Computed values

In2Rh3Mg [P-3m1, no. 164], (11-20) slab, film thickness 8.9 Å by HISS (remark: doubtful: it includes the strain energy of another functional's geometry) → surface energy 1.73 J/m2
CuPdHfSi2 [I-4m2, no. 119], (100) slab, film thickness 7.5 Å by HSE12s (remark: doubtful: it includes the strain energy of another functional's geometry) → surface energy 2.06 J/m2
ordered In1.5Ga1.5N2As [Cm, no. 8], Vac_In^0 center (next to 3 N), 36-atom simulation cell, with respect to the elemental phases by r²SCAN → formation energy 3.48 eV
ordered Cd0.25Zn0.75S0.75Se0.25 [P3m1, no. 156], Zn_Cd^0 center (next to 4 S), 48-atom simulation cell, with respect to the elemental phases by r²SCAN → formation energy -0.49 eV
ordered Mg0.5Cd1.5SnO4 [Pm, no. 6], O_i^0 center, 56-site supercell by r²SCAN → calculated widest gap near the Fermi level 1.428 eV, calculated gap between filled and empty levels 1.428 eV
Hf4GePN2 [P-6m2, no. 187], (11-20) slab, film thickness 4.9 Å by GGA-PBEsol → surface energy 2.00 J/m2
NbNO [I41md, no. 109] by r²SCAN → lattice constant a 3.916 Å, lattice constant c 10.30 Å, density 5.170 g/cm³, mean distance to the nearest neighbour 1.937 Å, mean distance from Nb to its 5 nearest neighbours 1.996 Å
YCa6Se8 [Fm-3m, no. 225], H_i^0 center, 30-site supercell by r²SCAN → largest shift of a host atom 0.213 Å
Cr2Ta [Fd-3m, no. 227], Ag_Ta center, sublattice concentration 1/8 by r2SCAN+SOC → substitution energy 2.21 eV
NbMoS4 [Pmmn], sheet, 1 layer by r2SCAN+D3(BJ) → density of states within about 0.2 eV of the Fermi level 0.430 states/eV per atom
Bi5InMg6 [P-1, no. 2], (010) slab, film thickness 6.5 Å by HSE (remark: doubtful: it includes the strain energy of another functional's geometry) → surface energy 0.47 J/m2
BaAu2 [I41/amd], (110) surface, 7.8 Å film by HSE → work function 2.67 eV
Ge3Te4 [C2/m, no. 12] by r²SCAN → formation energy 0.02 eV/atom
ordered LaP0.5As0.5 [P4/mmm, no. 123], (110) slab, film thickness 6.0 Å by HSE (remark: doubtful: this k-mesh is coarse for a metal) → electron affinity 3.41 eV
Cu2AuGeTe4 [I-42m, no. 121], Ge_i^0 center, 32-site supercell by HISS → density of states within about 0.4 eV of the Fermi level 0.248 states/eV per atom
In6Al2P5As3 [P1], neutral In vacancy (site 2 of 6), 32-atom cell, from the pure elements by r²SCAN → formation energy 4.30 eV
Ga5Sc4Ca [P4/mmm, no. 123], (110) slab, film thickness 9.5 Å by GGA-PBEsol → density of states within about 0.2 eV of the Fermi level 0.609 states/eV per atom
ZnGdAsO [P4/nmm, no. 129], (100) slab, film thickness 3.9 Å by r²SCAN → magnetic moment 1.75 μB/atom
AlGa5As6 [P31m, no. 157], Ga_As^0 center (site 2 of 3), 36-atom simulation cell, with respect to the elemental phases by PET-MAD-S 1.6 (machine-learned potential) → formation energy 2.38 eV
SrNiSi2 [R3m], neutral Sr vacancy, 32-atom cell by HSE → density of states within about 0.4 eV of the Fermi level 0.201 states/eV per atom
AlFeCo2 [Fm-3m, no. 225], Ir_Co center, sublattice concentration 1/16 by GGA-PBEsol → substitution energy -0.12 eV
NbTiSi4 [C2/m, no. 12] by r2SCAN+SOC → density of states within about 0.4 eV of the Fermi level 0.384 states/eV per atom
Al2CuPd6 [Fmmm, no. 69], (001) slab, film thickness 12.1 Å by r²SCAN → work function 4.74 eV
Al2InNAs2 [I-4m2, no. 119], Vac_N^0 center, 30-site supercell by HLE16 (remark: doubtful: the moment doesn't fit the electron count, so bands are partly filled on this k-mesh) → net spin moment of the cell 0.842 μB, largest spin moment on one atom 0.038 μB
NiTi3 [Pm-3n, no. 223], Mo_Ti center, sublattice concentration 1/24 by HISS → density of states within about 0.4 eV of the Fermi level 0.714 states/eV per atom
Cd2Hg3Zn3Te8 [P-4], Al substituting for Zn (site 2 of 2), 1 in 6 by GGA-PBEsol (remark: doubtful) → substitution energy 0.31 eV
Sr4Sn2Bi5 [P2/m], (100) surface, 16.0 Å film by r²SCAN → mean distance to the nearest neighbour 3.171 Å, distance between the film's outermost nuclei 15.12 Å, shortest distance between two atoms 2.894 Å
Pd3AsSe [C2/m, no. 12], (001) slab, film thickness 12.8 Å by HSE → work function 5.02 eV
Sr3PbO4 [Pm-3m] by LDA → electron effective mass 0.33 m_e
Bi3AsSe3 [P21/m, no. 11], (010) slab, film thickness 4.2 Å by r2SCAN+D4 (remark: doubtful: it includes the strain energy of another functional's geometry) → surface energy 0.32 J/m2
Ti6N2O [P-31m], neutral Ti vacancy, 27-atom cell, from the pure elements by LDA (remark: doubtful: it includes the strain energy of another functional's geometry) → formation energy 3.96 eV
ZnSr2O3 [Pnma, no. 62], P_O center (site 1 of 3), sublattice concentration 1/24 by r²SCAN → lattice constant a 7.308 Å, lattice constant b 3.528 Å, lattice constant c 13.95 Å, mean distance from the doped site to its 2 nearest neighbours 2.251 Å, change in volume per atom 2.678 %